1. intermetallic Mn₂ZnAl (P4/mmm): r2SCAN slope of ln(magnetic moment) vs. ln(volume) 0.82, bulk modulus (K) 86.1 GPa